DFT results

Cu3RuO5 (P2/m)
functional: r2SCAN
calculated band gap: 0.06 eV